[r²SCAN+rVV10] CsTl₂F₃ (I4/mmm): formation enthalpy = -2.2 eV atom⁻¹
[r²SCAN0] alpha-beryllium dichloride: calculated lowest direct bandgap = 9.32 eV, D_calc = 1.86 g/cm3, energy relative to the most stable decomposition products = 9 meV atom⁻¹ [lab value: density = 1.9 g/cm³ (orthorhombic, 298 K)]
[r2SCAN meta-GGA] TaNi₂ (Fd3̄m): D_calc = 13.04 g/cm3, energy relative to the most stable decomposition products = 83 meV atom⁻¹, cohesion energy = 5.99 eV atom⁻¹, density of states at the Fermi level = 0.65 per eV per atom
[r2SCAN meta-GGA] Sc₃P₂ (Pnma): net magnetization = 0.0 μB per atom